First-principles data

Crystal; Symmetry; Theory; Remark; Result
tetragonal SrPbF₄; P4/nmm, tetragonal; LDA; doubtful: it includes the strain energy of another functional's geometry; formation energy -3.22 eV/atom
orthorhombic NdTbCo₂O₆; Pmc2₁, orthorhombic; PBE+U; -; volume 11.3 Å³/atom